Simulation summary

Q: What does r2SCAN give for GeO2 (space group Ia-3d, #230)?
A: The G-modulus is 27 GPa and the elastic modulus is 73 GPa.
In the lab, GeO2 (amorphous) shows a Young's modulus of 43 GPa. In the lab, GeO2 (amorphous, vitreous) shows a shear modulus of 18.9 GPa (77 K).

Q: What does r2SCAN give for Ni5AlSe (space group P4/mmm, #123)?
A: The heat of formation is -0.28 eV per atom.

Q: What does r2SCAN give for the (1 7 0) face of TiTaB3 (space group Cmcm, #63)?
A: The work function is 4.69 eV.

Q: What does r2SCAN+rVV10 give for VSe5 (space group Cmcm)?
A: The maximum on-site magnetic moment is 1.22 μB, the volume magnetization μ0M is 0.00 T, the Fermi-level spin polarization magnitude is 0.00 % and the energy advantage of parallel spin alignment over the best alternative arrangement is -9 meV per magnetic atom.